Computed values

AlMe2(OiPr) adsorbed on amorphous Al2O3 with 7.2 F per nm², coverage 0.90 per nm², intact by r²SCAN+rVV10 (remark: one small patch, and a learned potential made the glass; the surface is metastable, as it has a lower form; a bond of the surface opens) -> closest bonding distance of adsorbate Al to surface F 1.85 Å, closest bonding distance of adsorbate O to surface Al 1.82 Å, largest adsorption-induced change in Al-O bond length 0.180 Å, largest adsorption-induced change in C-O bond length 0.066 Å, largest adsorption-induced change in C-C bond length -0.010 Å